heavily tin-doped AlN (P63mc, 6.25% of the aluminum replaced, 3.0×10²¹ dopant atoms/cm³), neutral dopants in a periodic supercell, undoped r2SCAN lattice parameters, without SOC by r²SCAN (remark: not checked against measurements; its carriers are neither clearly free nor bound) → theoretical mean energy of the minority-spin in-gap impurity band above the valence band maximum 4.66 eV, theoretical bottom of the dopant-induced minority-spin band in the bandgap, referenced to the top of the valence band 3.89 eV, theoretical upper limit of the minority-spin band of impurity gap states above the valence-band maximum (VBM) 5.02 eV, filling fraction of the minority-spin dopant-induced band in the bandgap 3 %, fraction of the minority-spin in-gap impurity band localized on Sn 30 %, contribution of the atoms neighboring Sn to the minority-spin in-gap impurity band 53 %
Mg-doped Si (Fd-3m, 7.7×10²⁰ cm⁻³, 1.56 at.% substitutional Mg), neutral dopants in a periodic supercell, undoped r2SCAN lattice parameters, without SOC by TASK on r²SCAN geometries (remark: not checked against measurements; its carriers are neither clearly free nor bound; the valence band edge is ill-defined) → theoretical mean energy of the minority-spin in-gap impurity band above the valence band maximum 0.29 eV, theoretical bottom of the dopant-induced minority-spin band in the bandgap, referenced to the top of the valence band 0.16 eV, theoretical upper limit of the minority-spin band of impurity gap states above the valence-band maximum (VBM) 0.50 eV, filling fraction of the minority-spin dopant-induced band in the bandgap 9 %, fraction of the minority-spin in-gap impurity band localized on Mg 5 %, contribution of the atoms neighboring Mg to the minority-spin in-gap impurity band 36 %